DFT results

- PtSi2 (331) surface in Fm-3m: r²SCAN surface energy σ 0.95 J m-2
- Ta2Cr2C3 (201) surface in C2/m: r²SCAN surface energy σ 2.01 J m-2
- Zr4Pt2C (311) surface in Fd-3m: r²SCAN surface energy σ 2.19 J m-2
- SrPd5 (21-31) surface in P6/mmm: r²SCAN surface energy σ 1.42 J m-2
- Ti3SnN2 (10-12) surface in P6_3/mmc: r²SCAN surface energy σ 1.30 J m-2
- Hf2ZrSi2 (310) surface in P4/mbm: r²SCAN surface energy σ 2.23 J m-2
- La6Pt2N (100) surface in P2_1/c: r²SCAN surface energy σ 0.77 J m-2
- Cs2RuO4 (210) surface in Pnma: r2SCAN+rVV10 surface energy σ 0.35 J m-2
- Te2SeO7 (110) surface in Pmn2_1: r2SCAN+rVV10 surface energy σ 0.45 J m-2
- CaCu2Si (201) surface in Pnma: r²SCAN surface energy σ 0.93 J m-2
- CrSnSbO6 in P42nm, (111) surface: r2SCAN+U (remark: may be polar) surface energy σ 1.71 J m-2
- KCaBr3 (001) surface in Pnma: r2SCAN+rVV10 surface energy σ 0.35 J m-2